PBEsol predicts that rhombohedral Cd3Hg2SeTe4(11-20) surface [R3m] (thickness t = 4.5 Å) has a surface formation energy of 0.19 J/m^2. HSE06 predicts that monoclinic CuSnBiTe3(100) surface [P2_1/m] (thickness t = 9.0 Å) (remark: doubtful: it includes the strain energy of another functional's geometry) has a surface formation energy of 0.22 J/m^2. PBEsol predicts that tetragonal TiVC(100) surface [I-4m2] (thickness t = 4.1 Å) has a surface formation energy of 2.23 J/m^2. PBEsol gives trigonal GaBN2(11-20) surface [P3m1] (thickness t = 5.7 Å) a surface formation energy of 0.38 J/m^2.